Simulation summary

Q: What does rev-vdW-DF2 give for SnMgS₂ [P-6m2, #187]?
A: The density ρ is 2.938 g/cm³, the average nearest-neighbor distance is 2.509 angstrom, the lattice parameter a is 4.026 angstrom, the c lattice constant is 16.68 angstrom and the average of the 3 shortest interatomic distances from the Mg site is 2.341 angstrom.

Q: What does PET-MAD-S 1.6 (machine-learned potential) give for BiSb₃Se₂Te₄ [Imm2, #44]?
A: The lowest zone-center optical phonon frequency (negative if imaginary) is -27.70 cm^-1.